Calculated properties

Formula, Symmetry, Case, Theory, Remark, Result
Cs6NaPb5Br18, P-1, (101) surface, r2SCAN+rVV10, -, surface energy 0.25 J/m²
marcasite LiO2, Pnnm, -, r2SCAN+rVV10, -, largest atomic moment 0.26 μB; magnetisation 0.00 T; lead of parallel spins over the best other order -20 meV per magnetic atom
Ti5Nb3SnO, C2221, (110) surface, PBEsol, -, surface energy 2.10 J/m²
Yb6Cu22Zn, "Fm-3m, cubic", -, r2SCAN, -, volume 15.0 Å³ per atom
Y2AcS4, Cmcm, -, r2SCAN, -, density 5.10 g/cm³; energy above competing phases 2 meV/atom; cohesive energy 5.80 eV/atom; states at Fermi level 0.26 per eV per atom
Y4GaTe3, "I-43m, cubic", -, r2SCAN, -, volume 28.9 Å³ per atom
ScGaS3, "Pnma, orthorhombic", -, HSE06, -, calculated band gap 3.03 eV
KZr6Te2, "I4/mmm, tetragonal", -, r2SCAN+rVV10, -, mean surface energy of the equilibrium shape 0.79 J/m²; share of the equilibrium shape on its main form of face 56 %; flatness of the equilibrium shape 2.75; elongation of the equilibrium shape 1; sphericity of the equilibrium shape 0.78; formation energy of a 5 nm particle -0.334 eV per atom
BiSbO4, P2/c, -, r2SCAN, -, density 8.04 g/cm³; energy above competing phases 66 meV/atom; cohesive energy 4.15 eV/atom
ScVO4, P2/c, (010) surface, r2SCAN+rVV10, -, semilocal ionisation energy 7.89 eV; semilocal electron affinity 5.69 eV
Zn3TeO6 (zinc orthotellurate), "R-3, rhombohedral", -, HSE06, -, calculated least direct gap 3.54 eV
Ni4AlCrTi9O25, "P2_1, monoclinic", -, r2SCAN+U, -, density 4.23 g/cm³; energy above competing phases 38 meV/atom
MgHfGe3O9, "P-1, triclinic", (01-1) surface, r2SCAN, -, surface energy 1.23 J/m²
Ni11Mn3O16, "C2/m, monoclinic", -, r2SCAN+U, -, density 6.04 g/cm³; energy above competing phases 17 meV/atom
Sc3ThZrCN4, "C2/m, monoclinic", -, r2SCAN, -, shear modulus 113 GPa; Young's modulus 279 GPa
SrSmSbS4, "Pnma, orthorhombic", -, HSE06, 4f levels left out, calculated least direct gap 2.12 eV; calculated band gap with spin-orbit coupling 1.97 eV